HISS run on alpha-quartz SiO2 [P3221], silver-for-silicon substitution (AgSi), total spin moment of 1 μB in the -2 charge state and 0 μB in the -3 charge state, with a metastable structure in the -3 charge state (remark: an unsure charge correction; one vibration describes it poorly; such values missed their lab check) finished: Huang–Rhys factor in charge state -2, starting from the geometry of charge state -3 = 78, effective phonon energy at charge -2, -2/-3 configuration coordinate = 22 meV, Huang–Rhys factor in charge state -3, starting from the geometry of charge state -2 = 41, effective phonon energy at charge -3, -2/-3 configuration coordinate = 32 meV